Simulation summary

## cubic Ag₃Te [Pm3̄m, cubic], neutral tellurium vacancy (V_Te), supercell of 32 atoms, under silver-rich conditions
HSE06 results
remark: doubtful: it includes the strain energy of another functional's geometry
defect formation enthalpy ΔHf: 1.12 eV

## CeCr2CSi2 [P4/mmm], neutral Si-on-C antisite, 24-atom cell, from the pure elements
rMS-RPBEl results
remark: doubtful: it includes the strain energy of another functional's geometry
defect formation enthalpy ΔHf: 2.19 eV